formula, system, theory, remark, anharmonic frequency (Morse estimate) [cm^-1]
hydroxylated (101) face of α-cristobalite SiO2 with 4.9 OH nm⁻² present as single silanols, "band of the O-H stretch of hydrogen-bonded OH bonded to Si (the higher in wavenumber of 2 such; one mode per cell) at the reacting site after the step Ru(chd)(CO)3 → Ru(chd)(CO)2* + CO (chd = 1,3-cyclohexadiene), 1.6 nm² surface cell", r2SCAN+rVV10, such values missed their lab check in r2SCAN+rVV10; the product may have lower forms; rough for a hydrogen-bonded group, 3566
β-Si3N4(0001) with 6.0 NH2 and 6.0 NH per nm², "band of the symmetric N-H stretch of weakly hydrogen-bonded NH2 bonded to Si (one mode per cell) at the reacting site after the step N-H* + Hf(NEtMe)4 → N-Hf(NEtMe)3* + HNEtMe, 1.5 nm² cell", r2SCAN+rVV10, such values missed their lab check in r2SCAN+rVV10; the product may have lower forms; rough for a hydrogen-bonded group, 3342